DFT results

| formula | space group | method | result |
|---|---|---|---|
| Ni3CoO4 | R-3m, no. 166 | r²SCAN+U | max. atomic moment 2.58 μ_B; μ0M 0.16 T; energy gain of the FM state over the most stable alternative spin configuration -98 meV per magnetic atom |
| FeNiSn | P63/mmc, no. 194 | r2SCAN | max. atomic moment 2.84 μ_B; μ0M 0.00 T; absolute DOS spin polarization at EF 0.0 %; energy gain of the FM state over the most stable alternative spin configuration -35 meV per magnetic atom |
| HfTiSn | P63/mmc, no. 194 | r2SCAN | max. atomic moment 0.58 μ_B; μ0M 0.00 T; absolute DOS spin polarization at EF 0.0 %; energy gain of the FM state over the most stable alternative spin configuration -30 meV per magnetic atom |
| TcIr3PtBe3 | P4mm, no. 99 | r2SCAN | max. atomic moment 0.74 μ_B; μ0M 0.00 T; absolute DOS spin polarization at EF 0.0 %; energy gain of the FM state over the most stable alternative spin configuration -17 meV per magnetic atom |